Calculated properties

cubic Cu$_2$O (space group Pn-3m) was studied in rev-vdW-DF2 (remark: not checked against measurements), where its formation energy from the elements equals -0.47 eV/atom. When it is measured, the formation enthalpy is -168.6 kJ/mol (cubic).
Within CCSD(T)//ωB97X-D3(BJ), GeH(OH)$_2$⁺ formation from gas-phase GeH$_2$(OH)$_2$ (e⁻ + GeH$_2$(OH)$_2$ → GeH(OH)$_2$⁺ + H + 2e⁻) (remark: not checked against measurements) is found to have a thermochemical threshold E$_{th}$(0 K) of 10.99 eV.
the gas-phase dissociative ionization e⁻ + Ru(dmbd)(CO) → Ru(dmbd)⁺ + CO + 2 e⁻ (dmbd: 2,3-dimethylbutadiene) was studied in ωB97M-V//ωB97X-D3(BJ) (remark: not checked against measurements; far from the other functionals), where its thermochemical threshold E$_{th}$(0 K) equals 8.09 eV.
the aqueous-phase hydrolysis of the Si-O linkage by water in the Si(OH)$_3$-OSi(OH)$_3$ cluster representing SiO$_2$ (2 additional explicit water molecules, pure water, associative mechanism) was studied in r2SCAN-D4/SMD//B3LYP-D4 (remark: this method missed its lab check), where its reactant-complex free energy at 25 °C, referenced to the free reactants equals -7.8 kJ/mol, its Gibbs free energy of the first intermediate (adduct) relative to the separated reactants at 25 °C equals 49.9 kJ/mol, its ΔG(IM2) relative to isolated reactants (adduct, T = 25 °C) equals 74.7 kJ/mol, its Gibbs energy of the third activated complex (breaking of the Si-O bond and transfer of H) minus that of the separated reactants at 25 °C equals 74.7 kJ/mol and its G(product complex) − G(separated reactants) at 25 °C equals 10.4 kJ/mol.
Within B3LYP-D4/C-PCM with no outer waters, [CeF5]2- in aqueous media (trigonal bipyramidal, doublet) is found to have a minimum Ce–F bond length of 2.271 angstrom and a maximum bond length r$_{max}$(Ce–F) of 2.311 angstrom.
Within rev-vdW-DF2//r2SCAN+rVV10, MgCp2 adsorbed on bare MgO(100) (coverage 0.71 per nm², intact) (remark: not checked against measurements) is found to have an adsorption energy, negative when adsorption is favourable of -0.46 eV.
ZrO$_2$ (Pca2₁) doped with Ti at 6.25% of the cation sublattice (Zr$_{30}$Ti$_2$O$_{64}$ SQS (one configuration), (001) film strained biaxially by -3%, collective polarization reversal, o-t-o path) was studied in r2SCAN+rVV10 (remark: not checked against measurements), where its ferroelectric switching energy barrier equals 54.8 meV per formula unit, its total energy change on polarization reversal with the dopant configuration frozen equals 2.6 meV per formula unit and its P$_s$ along c (ΔP/2) equals 65.5 μC cm⁻².
an isolated pair of neutral Ag and Ta atoms (lowest electronic state found, head-on collision, by centre-of-mass energy) was studied in scalar-relativistic MP2 (remark: not checked against measurements), where its r$_{min}$(E = 300 eV) equals 0.955 angstrom, its r$_{min}$(E = 1000 eV) equals 0.725 angstrom and its r$_{min}$(E = 3000 eV) equals 0.534 angstrom.
Within DFT-HSE06, the O-F pair ($\mathrm{O_{i}}$–$\mathrm{F_{i}}$) in diamond cubic Si (space group Fd-3m) (most stable geometry for each charge state) is found to have a thermodynamic transition level ε(+1/-1) relative to the valence band maximum at a hydrostatic volumetric strain of -1.5% of 0.703 eV, a thermodynamic transition level ε(+1/-1) relative to the valence band maximum at a hydrostatic volumetric strain of +1.5% of 0.770 eV, an E$_v$-referenced +1/-1 charge-state transition energy at -2% biaxial strain in the (001) plane, most favourable orientation of 0.595 eV, an E$_v$-referenced +1/-1 charge-state transition energy at +2% biaxial strain in the (001) plane, most favourable orientation of 0.632 eV, a (+1/-1) charge transition level above the VBM at -1% strain under uniaxial stress along [110], most favorable defect orientation of 0.657 eV and a (+1/-1) charge transition level above the VBM at +1% strain under uniaxial stress along [110], most favorable defect orientation of 0.714 eV.
Within r2SCAN ΔSCF on r2SCAN+rVV10 geometries, a Si atom (bonded to 2 N and 2 C) of intact adsorbed SiMe2(NMe2)2 on clean C54-TiSi$_2$(001) slab (0.64 nm⁻² coverage) (remark: not checked against measurements; the thin slab distorts; the surface is metastable, as it has a lower form; the hole is probably overscreened in this small cell) is found to have a core-level Si 2p3/2 binding-energy shift (relative to Si bonded to 2 N and 2 C in gaseous SiMe2(NMe2)2, after adding the adsorbate-free surface's work function) of 0.01 eV and a final-state (screening) part of the Si 2p3/2 shift (relative to Si bonded to 2 N and 2 C in gaseous SiMe2(NMe2)2, after adding the adsorbate-free surface's work function) of -1.57 eV.
the reaction Si(OSiH$_3$)F$_2$-OSiH$_3$ + HO$_2$⁻ (aq, Si-O cleavage, anion O-O bond kept, SiO$_2$ cluster model) (associative attack at 1 molar etchant, with 3 more water molecules included explicitly) was studied in PBE0-D3(BJ)/SMD//B3LYP-D4 (remark: this method missed its lab check), where its reactant-complex free energy at 25 °C, referenced to the free reactants equals 29.2 kJ/mol, its Gibbs free energy of the first intermediate (adduct) relative to the separated reactants at 25 °C equals -24.3 kJ/mol, its ΔG‡(TS2) with respect to the separated reactants for Si–O bond formation at 25 °C equals 4.3 kJ/mol, its ΔG(IM2) relative to isolated reactants (adduct, T = 25 °C) equals 2.5 kJ/mol, its ΔG‡ of TS3 (step with 3 H transfers) with respect to the separated reactants at 25 °C equals 30.6 kJ/mol and its Int3 adduct free energy vs. free reactants (25 °C) equals 18.7 kJ/mol.
A surface N atom (bonded to H and Si, and to Si of the adsorbate; accepting an H bond from N, donating an H bond to N; level with the adsorbate-free surface's top heavy atom) beside the adsorbed product of the step N-H* + Si(nPr)(OMe)3 → N-Si(nPr)(OMe)2* + MeOH on β-Si3N4(0001) with 6.0 NH2 and 6.0 NH per nm² (coverage 0.67 per nm²) was studied in PBEsol ΔSCF on r2SCAN+rVV10 geometries (remark: its lab check passed, but had no case like this; the product may have lower forms), where its N 1s XPS peak position on a binding-energy scale zeroed at the adsorbate-free surface's vacuum level and calibrated with one measured line equals 401.46 eV and its ΔE$_B$(N 1s) relative to the substrate line equals 0.91 eV.